Computed values

At the r2SCAN meta-GGA level, half-Heusler MnNiSb (space group F4̄3m) shows a density of 7.63 g/cm3, an energy relative to competing phases of -119 meV per atom, an atomization energy per atom of 3.84 eV per atom and a DOS at E_F of 0.29 per eV per atom. As measured, it has a density of 7530 kg/m³ (C1_b half-Heusler).
According to r2SCAN meta-GGA, orthorhombic Mo₂CoAs₃ (space group Pnma) has a density of 8.50 g/cm3, an energy relative to competing phases of 64 meV per atom, an atomization energy per atom of 4.32 eV per atom and a DOS at E_F of 0.45 per eV per atom.
According to r2SCAN meta-GGA, orthorhombic WAlGe (space group Fdd2) has a density of 10.52 g/cm3, an atomization energy per atom of 5.20 eV per atom and a DOS at E_F of 0.45 per eV per atom.
According to r2SCAN meta-GGA, orthorhombic YHfTi₂Ta₃N₁₀ (space group Amm2) has a density of 8.34 g/cm3, an energy relative to competing phases of 90 meV per atom and an atomization energy per atom of 6.86 eV per atom.
According to r2SCAN meta-GGA, hexagonal Ag₃Sb (space group P6₃/mmc) has a density of 9.52 g/cm3, an energy relative to competing phases of 48 meV per atom, an atomization energy per atom of 2.74 eV per atom and a DOS at E_F of 0.24 per eV per atom. Experimentally, Ag3Sb (dyscrasite, Pmm2) has a density of 9.74 g/cm³.
According to r2SCAN meta-GGA, tetragonal In₂Zr₉N₉ (space group I4/mmm) (no spin) has a density of 6.98 g/cm3, an atomization energy per atom of 6.64 eV per atom and a DOS at E_F of 0.312 per eV per atom.
According to r2SCAN+rVV10, rhombohedral TcHg₇GeAs₆P₆ (space group R3) has a density of 7.45 g/cm3, an energy relative to competing phases of 287 meV per atom, an atomization energy per atom of 2.49 eV per atom and a DOS at E_F of 0.18 per eV per atom.
According to r2SCAN+rVV10, cubic GeAs₄Se₈ (space group F4̄3m) has a density of 5.05 g/cm3, an energy relative to competing phases of 47 meV per atom and an atomization energy per atom of 3.04 eV per atom.
At the r2SCAN meta-GGA level, monoclinic HfInB (space group C2/m) (no spin) shows a density of 10.39 g/cm3, an atomization energy per atom of 5.57 eV per atom and a DOS at E_F of 0.45 per eV per atom.
According to r2SCAN+rVV10, Ba2Zr2SeS5 (space group Pmc21) has a density of 4.55 g/cm3, an energy relative to competing phases of 8 meV per atom and an atomization energy per atom of 5.55 eV per atom.
According to r2SCAN+rVV10, orthorhombic CsK₃Mg₄F₁₂ (space group Cmcm) has a density of 3.60 g/cm3, an energy relative to competing phases of 17 meV per atom and an atomization energy per atom of 4.66 eV per atom.
At the r2SCAN meta-GGA level, trigonal Ru₂PtSn₆ (space group P3̄m1) shows a density of 9.43 g/cm3, an energy relative to competing phases of 66 meV per atom, an atomization energy per atom of 4.40 eV per atom and a DOS at E_F of 0.49 per eV per atom.
At the r2SCAN+rVV10 level, rhombohedral NaLiSc₂Te₄ (space group R3m) shows a density of 4.83 g/cm3 and an atomization energy per atom of 4.05 eV per atom.
According to r2SCAN+rVV10, rhombohedral Ca₃C₁₆I₂ (space group R3̄m) has a density of 3.02 g/cm3, an energy relative to competing phases of 27 meV per atom, an atomization energy per atom of 6.64 eV per atom and a DOS at E_F of 0.14 per eV per atom.
According to r2SCAN meta-GGA, rhombohedral Ni₄Ga₂Ge₅ (space group R3̄m) has a density of 7.64 g/cm3, an energy relative to competing phases of 61 meV per atom, an atomization energy per atom of 4.16 eV per atom and a DOS at E_F of 0.34 per eV per atom.
According to r2SCAN meta-GGA, K2Mg2BiSb (space group P4mm) has a density of 3.87 g/cm3, an energy relative to competing phases of 2 meV per atom and an atomization energy per atom of 2.35 eV per atom.
According to r2SCAN meta-GGA, orthorhombic Hf₃Zr₃Os₄Hg₃H (space group Imm2) (no spin) has a density of 14.27 g/cm3, an atomization energy per atom of 5.60 eV per atom and a DOS at E_F of 0.386 per eV per atom.
At the r2SCAN meta-GGA level, monoclinic Pr₃SmPd₂Sn₂O₁₄ (space group C2/m) shows a density of 7.11 g/cm3 and an energy relative to competing phases of 13 meV per atom.
At the r2SCAN meta-GGA level, rhombohedral Pb₃HgRu₄O₁₄ (space group R3̄m) shows a density of 8.78 g/cm3, an energy relative to competing phases of -9 meV per atom, an atomization energy per atom of 4.49 eV per atom and a DOS at E_F of 0.29 per eV per atom.
According to r2SCAN+rVV10, cubic MoSeI (space group F4̄3m) has a density of 6.86 g/cm3, an energy relative to competing phases of -5 meV per atom and an atomization energy per atom of 3.99 eV per atom.
At the r2SCAN meta-GGA level, B2CN2 (space group P3m1) shows a density of 3.50 g/cm3, an energy relative to competing phases of 119 meV per atom and an atomization energy per atom of 6.90 eV per atom.
According to r2SCAN meta-GGA, rhombohedral Sr₃La₅Al₄Hf₄O₂₄ (space group R3) has a density of 7.31 g/cm3, an energy relative to competing phases of 70 meV per atom and an atomization energy per atom of 6.89 eV per atom.
According to r2SCAN+U, triclinic Mg₄AlTi₇O₁₆ (space group P1̄) has a density of 3.86 g/cm3 and an energy relative to competing phases of 10 meV per atom.
According to r2SCAN+U, monoclinic Tl₂WO₆ (space group P2/c) has a density of 9.68 g/cm3 and an energy relative to competing phases of 33 meV per atom.